DFT results

r2SCAN predicts that Sr<sub>4</sub>CuCrO<sub>6</sub> in Cmcm has a largest spin moment on one atom of 3.000 μB.

PBEsol predicts that TaNi<sub>3</sub>Cu<sub>3</sub>Ga in Pmmm (at 4 GPa) has a volume of 12 Å³/atom.

rev-vdW-DF2 gives PtMoS<sub>4</sub> in P2/m (at 1 GPa) a lattice constant a of 5.146 Å, a lattice constant b of 3.393 Å, a lattice constant c of 6.232 Å, a density of 6.400 g/cm³ and a mean distance to the nearest neighbour of 2.411 Å.

r2SCAN gives Pt<sub>2</sub>Cu<sub>3</sub>Al<sub>5</sub> in P4/mmm a formation energy of -0.5 eV/atom.